- KS$_{3}$Tl (space group Cmc2$_{1}$, no. 36): r2SCAN+rVV10 conduction-band density-of-states effective mass 0.71 mₑ, N$_{c}$ at 300 K 1.5e+19 per cm³, CB1–CB2 separation 0.78 eV, hole effective mass 1.0 mₑ, m*$_{DOS}$,h 2.3 mₑ, valence-band effective DOS at 300 K 8.8e+19 per cm³
- BaIn$_{4}$Sr$_{2}$ (space group Immm, no. 71): r²SCAN reflectance at a wavelength of 450 nm 50 %, reflectance at a wavelength of 550 nm 55 %, reflectance at a wavelength of 633 nm 59 %, reflectance at a wavelength of 650 nm 59 %
- CoGa$_{2}$Ta (space group P4/mmm, no. 123): r²SCAN zz component of the Ta electric-field-gradient tensor in its principal axis system 14.1 ×10²¹ V/m², (V$_{xx}$ − V$_{yy}$)/V$_{zz}$ at the Ta site 0.00, absolute value of eQV_zz/h at the tantalum nucleus 1081 MHz, highest NQR transition frequency for Ta 232 MHz, zz component of the Co electric-field-gradient tensor in its principal axis system 1.30 ×10²¹ V/m², (V$_{xx}$ − V$_{yy}$)/V$_{zz}$ at the Co site 0.00
- CrMo$_{2}$Pd$_{8}$ (space group C2/m, no. 12): r²SCAN unscreened plasma frequency 2.35 eV, RMS Fermi velocity 2.04 ×10⁵ m/s, product of resistivity and mean free path 20.0 ×10⁻¹⁶ Ω m², minimum unscreened plasma frequency 2.24 eV, ω$_{p}$,max 2.43 eV, resistivity × MFP along the best axis 19.2 ×10⁻¹⁶ Ω m²